Calculated properties

Formula  Case  Theory  Remark  Result
H at an interstitial site in low-density amorphous InGaZnO<sub>4</sub>, ρ = 4.75 g cm⁻³  168-atom model no. 5  HSE06  a learned potential made the glass; not checked against measurements; the RPA puts such levels lower in energy  (+1/-1) transition level below the conduction band minimum (most stable site for each charge state, hydride only for charge -1) -0.44 eV; E<sub>C</sub> − ε(+1/-1) with each charge state at its lowest-energy site -0.30 eV
O-site F dopant in amorphous InGaZnO (In/Ga/Zn = 2/2/1)  original O-site coordination: Ga, Zn and In at 1.83, 1.99 and 2.18 Å, respectively  DD-PBE0  a learned potential made the glass; not checked against measurements; one site in one model  transition level (1-/1+) below E<sub>c</sub> -0.58 eV